Task: estimate the rev-vdW-DF2 result for a (100) slab of copper germanium telluride (Cu₂GeTe₃) (Imm2) (4.3 Å thick).
Answer: E_vac − E_VBM 4.56 eV

Task: estimate the PBE+D3 result for a (100) slab of Al₃P₂As (Imm2) (7.8 Å thick) (remark: doubtful: it includes the strain energy of another functional's geometry).
Answer: surface energy 1.00 J/m2

Task: estimate the r2SCAN+rVV10 result for the (100) surface of tetragonal Fe2As (P4/nmm) (5.5 Å film) (remark: doubtful: it includes the strain energy of another functional's geometry).
Answer: surface energy 1.41 J/m2

Q: What does DFT (PBEsol) give for a (11-20) slab of Cd₂PCl (P3m1) (8.6 Å thick)?
A: The nearest-neighbor distance averaged over all atoms is 2.489 Å, the film thickness t from the outermost nuclear positions is 7.397 Å and the min. internuclear distance is 2.415 Å.

Q: What does DFT (PBEsol) give for MgCoF4 (Cmmm)?
A: The ΔHf is -2.55 eV per atom.

Q: What does DFT (PBEsol) give for a (11-20) slab of cadmium hafnate (CdHfO₃) (R3c) (8.3 Å thick)?
A: The surface energy is 1.29 J/m2.

Task: estimate the HSE06@PBE result for a two-dimensional (2D) nanosheet of tin(IV) fluoride (SnF₄) (I4/mmm) (1 ML).
Answer: CBM depth below vacuum 6.09 eV

Task: estimate the r2SCAN+D3(BJ) result for a two-dimensional (2D) nanosheet of LaYO₂I₂ (Imma) (1 ML).
Answer: calculated Eg^dir 4.253 eV

Task: estimate the r2SCAN+D3(BJ) result for InAlNSb (P3m1) (remark: doubtful: it includes the strain energy of another functional's geometry).
Answer: ΔHf -0.11 eV per atom

Task: estimate the r2SCAN+D3(BJ) result for a neutral Ta monovacancy (VTa) (site 2 of 2) in Ta₂TiMoS₈ (Pmm2) (supercell size: 24 atoms).
Answer: average outward relaxation of the first-neighbor shell around the defect 0.051 Å and largest atomic shift in the host crystal 0.108 Å

Task: estimate the HSE06@PBE result for a (010) slab of GaAlAsSb (Cm) (8.4 Å thick).
Answer: calculated bandgap 1.54 eV

Task: estimate the DFT (PBEsol) result for Cs4Si2AsP3 (Cm).
Answer: ρ 3.826 g/cm3, nearest-neighbor distance averaged over all atoms 2.772 Å, lattice constant a 15.85 Å, lattice constant b 6.221 Å, cell parameter along the c axis 7.441 Å and β (conventional cell) 116.6 °

Q: What does PW91 give for the (110) surface of Heusler MnRh2Ge (Fm-3m) (8.5 Å film)?
A: The calculated bandgap is 0.00 eV.

Q: What does PET-OMat-S (machine-learned potential) give for a neutral Y monovacancy (VY) in YCu₃Te₃ (R-3) (vs. pure elements, 28 atoms/cell)?
A: The ΔEf is 3.22 eV.

Q: What does PET-MAD-S 1.6+D3(BJ) (machine-learned potential) give for Bi4Sb4Se6TeS5 (Pm)?
A: The GH is 18.96 GPa, the modulus of elasticity (Hill average) is 48.38 GPa, the highest zone-center phonon frequency of the computed cell is 260.3 cm⁻¹, the alloy formation enthalpy from the R3m parent compounds Bi₂Sb₂Se₃Te₃ and Bi₂Sb₂Se₃S₃ is 8.770 meV atom⁻¹ and the Poisson's ratio from the Hill-averaged bulk and shear moduli is 0.276.

Q: What does DFT (PBEsol) give for a (11-20) slab of Hg₂SSe (P3m1) (6.4 Å thick)?
A: The E_vac − E_VBM is 5.67 eV.